DFT results

1. Sr2NiH5 (I4mm): HSE06 computed bandgap 0.9 eV
2. Ni6SiB2 (Immm): PBEsol incompressibility 246 GPa
3. Be15MoO16 (I-42m): r²SCAN magnetization M 0.0 μB/atom
4. Mg4HgS5 (I-4): r²SCAN+rVV10 magnetization M 0.0 μB/atom
5. Pb5Zr5O14 (P1), (110) slab: r²SCAN+U+rVV10 (remark: perhaps lowered by a distortion) surface formation energy 1.1 J m⁻²
6. CrCu3Si8P12 (P1): HSEsol mean atomic volume 18 Å^3/atom
7. Sc2TaB6 (P6/mmm): r²SCAN+rVV10 computed bandgap 0.0 eV
8. Sr2AgO3 (Immm): r²SCANh E_form -2.1 eV per atom
9. Zr6O (P-31m): r²SCAN mean atomic volume 20 Å^3/atom
10. La2Hf2O7 pyrochlore, sulfur interstitial defect (S_i): the study of a defect (r²SCAN, against HSE06's band edges) mid-gap defect formation energy in the most favourable chemical-potential limit 4.03 eV, interstitial formation energy at mid-gap (elemental reference) 3.91 eV
11. CaCrSi2O6 (C2/c): r²SCAN E_form -2.9 eV per atom
12. La2ZnO4 (Pnma): HSEsol computed direct band gap 4.35 eV, ρ 5.76 g/cc, formation energy ΔEcp relative to the most competing phases 43 meV per atom
13. Cs3La3HgCd2Se9 (Cmcm): r²SCAN+rVV10 E_form -1.6 eV per atom
14. CsSbO2 (C2/c): HSE06 with spin-orbit coupling computed bandgap 3.4 eV
15. Ga(NO2)(NO3)4 (I-4): r²SCAN+rVV10 magnetization M 0.0 μB/atom
16. Na3Mg2SbS6 (C2/m): r²SCAN mean atomic volume 20 Å^3/atom